Computed values

Within HISS, Hf substituting for vanadium in Cu3Au-type VIr3 (on 1 of 8 sublattice sites) is found to have a density of states within about 0.4 eV of the Fermi level of 0.282 states/eV per atom.

Within GFN1-xTB (tight binding), NiAs-type NbS (space group P63/mmc) is found to have a density of states within about 0.4 eV of the Fermi level of 1.747 states/eV per atom.